Computed values

1. Co(tmeda)Cl2 adsorbed on Co/Si-terminated CoSi2(110), tmeda: tetramethylethylenediamine: rev-vdW-DF2 (remark: some starts fell apart, so it may be short-lived) d<sub>min</sub>(Co–Si), adsorbate Co to surface Si 2.28 Å, d<sub>min</sub>(Cl–Co), adsorbate Cl to surface Co 2.36 Å, length of the Co–N bond in the adsorbed state 2.26 Å, length of the C–N bond in the adsorbed state 1.48 Å, C–C bond length in the adsorbate 1.52 Å, length of the Co–Cl bond in the adsorbed state 2.26 Å